clean Pt(111) surface, one impact of a neutral 14.3 eV Xe atom, approach at 45° from perpendicular, extrapolated incoming path passing two first-layer Pt atoms at 1.08 and 1.87 Å, target temperature 0 K by r²SCAN molecular dynamics (remark: not checked against measurements; one trajectory, not a mean) → final kinetic energy of the scattered Xe atom 7.26 eV, retained energy fraction of reflected Xe 50.7 %, angle of reflection θ$_r$ of Xe relative to the normal 55 deg, change in flight direction of the Xe projectile on reflection 82 deg